At the WC level, CdMnSSe [Cm] (+1.2% shear strain between [010] and [001]) shows a largest spin moment on one atom of 4.000 μB.
At the LDA level, tetragonal LuSi$_{2}$TaO$_{8}$ [No. 119] shows a density of 7.044 g/cm³, a mean distance to the nearest neighbour of 1.707 Å, a lattice constant a of 6.568 Å, a lattice constant c of 5.903 Å and a mean distance from the Lu site to its 8 nearest neighbours of 2.236 Å.
According to PBE+D3(BJ), cinnabar-type mercury(II) oxide (remark: doubtful) has a hole mass (harmonic mean over directions) of 1.741 m_e.
At the r²SCAN level, trigonal SnSi$_{4}$C [No. 156] (+0.8% biaxial strain in the (0001) plane) shows a lattice constant a of 3.751 Å, a lattice constant c of 9.362 Å, a density of 3.537 g/cm³, a mean distance to the nearest neighbour of 2.194 Å, a shortest distance from Si to its first shell of neighbours of 1.907 Å and a longest distance from Si to its first shell of neighbours of 2.570 Å.